First-principles data

[r²SCAN + one-dimensional multiphonon theory with HSE06 coupling] monoclinic HfO2 (P21/c, #14), H-C pair (H_i–C_O), on the O site with 3 Hf neighbours at a mean 2.08 Å, net spin 0 μB at charge +3 and 1 μB at charge +2, in a metastable form at charge +2 (remark: it has rearranged away from the named sites; one charge is never the lowest (negative U); from an extrapolated curve; near or past the s-wave limit, so it only shows fast capture; such values missed their lab check badly, and real capture can be far faster): electron capture cross section by direct multiphonon emission at room temperature for the defect in charge state +3 = 3.6e-13 cm²
[r²SCAN + one-dimensional multiphonon theory with HSE06 coupling] 4H-CSi (P63mc, #186), Si self-interstitial (Si_i), net spin 1 μB at charge +3 and 0 μB at charge +2 (remark: one charge is never the lowest (negative U); other routes probably dominate; the repulsion is overstated; such values missed their lab check badly, and real capture can be far faster): direct non-radiative multiphonon capture cross-section for holes at room temperature, defect initially in charge state +2 = 5.9e-23 cm²
[DD-r²SCAN + one-dimensional multiphonon theory with HSE06 coupling] wurtzite GaN (P63mc), Sc on Ga's site next to interstitial H, net spin 1 μB at charge 0 and 0 μB at charge -1 (remark: one charge is never the lowest (negative U); the pair isn't bound at some charges; from an extrapolated curve; other routes probably dominate; such values missed their lab check badly, and real capture can be far faster): direct non-radiative multiphonon capture cross-section for holes at room temperature, defect initially in charge state -1 = 1.2e-17 cm²
[r²SCAN + one-dimensional multiphonon theory with HSE06 coupling] α-quartz O2Si, Os-for-Si substitution (Os_Si), net spin 3 μB at charge -1 and 2 μB at charge -2, in a metastable form at charge -1 (remark: the repulsion is overstated; depends on where the coupling is taken; such values missed their lab check badly, and real capture can be far faster): electron capture cross section by direct multiphonon emission at room temperature for the defect in charge state -1 = 2.5e-20 cm²
[HISS + one-dimensional multiphonon theory with HSE06 coupling] β-N4Si3, Zn-for-Si substitution (Zn_Si), net spin 1 μB at charge +1 and 2 μB at charge 0 (remark: the spin is unsure; a lower electronic state was found; one vibration describes it poorly; the carrier changes its orbital on the way; from an extrapolated curve; such values missed their lab check badly, and real capture can be far faster): direct non-radiative multiphonon capture cross-section for holes at room temperature, defect initially in charge state 0 = 4.1e-24 cm²
[r²SCAN + one-dimensional multiphonon theory with HSE06 coupling] GaInO4Zn (P2/m, #10), Os-for-Ga substitution (Os_Ga), with its cations ordered, net spin 2 μB at charge +3 and 1 μB at charge +2 (remark: the carrier changes its orbital on the way; other routes probably dominate; the repulsion is overstated; such values missed their lab check badly, and real capture can be far faster): direct non-radiative multiphonon capture cross-section for holes at room temperature, defect initially in charge state +2 = 1.5e-23 cm²
[HISS + one-dimensional multiphonon theory with HSE06 coupling] diamond cubic Si (Fd-3m), interstitial Tc, net spin 1 μB at charge 0 and 2 μB at charge -1 (remark: other routes probably dominate; such values missed their lab check badly, and real capture can be far faster): electron capture cross section by direct multiphonon emission at room temperature for the defect in charge state 0 = 4.7e-18 cm²
[HSE06 + one-dimensional multiphonon theory] alpha-Al2O3 (R-3c, #167), Se-for-O substitution (Se_O), net spin 1 μB at charge +3 and 0 μB at charge +2, in a metastable form at charge +3 and +2 (remark: one charge is never the lowest (negative U); one vibration describes it poorly; the repulsion is overstated; depends on where the coupling is taken; such values missed their lab check badly, and real capture can be far faster): direct non-radiative multiphonon capture cross-section for holes at room temperature, defect initially in charge state +2 = 1.9e-20 cm², direct non-radiative multiphonon capture cross-section for holes at 150 K, defect initially in charge state +2 = 4.5e-22 cm², direct non-radiative multiphonon capture cross-section for holes at 450 K, defect initially in charge state +2 = 1.2e-19 cm², hole capture coefficient Cp at room temperature by direct multiphonon capture, initial charge state +2 = 1.5e-13 cm³/s, Ea(σp) near 300 K, q = +2 before capture = 0.12 eV